DFT results

hybrid DFT (HSE06) gives a neutral missing sodium atom in AuNaO₈S₂ in P2₁/c (supercell size: 48 atoms, reference: pure elements) (remark: doubtful: it includes the strain energy of another functional's geometry) a defect formation energy of 6.85 eV.

DFT (r2SCAN) predicts that a neutral native silicon interstitial in Mg₂O₄Si in I4̄2d (supercell size: 56 atoms, reference: pure elements) has a defect formation energy of 6.10 eV.